DFT results

C1 Hf2 Sb1 (11-20) [No. 166], t_film = 5.1 Å | SOGGA (remark: doubtful: it includes the strain energy of another functional's geometry) | γ_surf: 2.21 J/m^2
α-beryllium monoxide, Si_{Be}, site fraction 1/24 | PET-OMat-S (machine-learned potential) | energy of substitution: 6.87 eV
Bi1 Ge2 Sb3 Te8 [No. 6], atomically thin sheet, 2-layer slab | r2SCAN+rVV10 (remark: doubtful) | ionization potential: 5.29 eV
Ga2 O5 Si1 [No. 63] | BEEF-vdW | electron band mass: 0.35 m₀
Br1 Cl2 Rb1 [No. 166], neutral V_{Cl}, 48-site supercell | r2SCAN+D3(BJ) | total spin magnetic moment of the cell: 1 μB | largest local magnetic moment (spin contribution): 0.417 μB
HfZrTa2Ge2 [I4mm], W substituting for Ta, 1 in 10 | rev-vdW-DF2 (remark: doubtful: it includes the strain energy of another functional's geometry) | energy of substitution: 0.34 eV
Al3 Mo1 Ti2, slab cut parallel to the (100) plane, approximately 8 Å thick, indexed in the ordered unit cell, with Ge on the outermost Al sites | HSE06 hybrid DFT | DOS near EF (about ±0.2 eV): 0.402 states/eV per atom
Ag1 Al1 Hf1 Pd1 (110) [No. 216], t_film = 13.6 Å | r2SCAN meta-GGA | work function Φ: 4.26 eV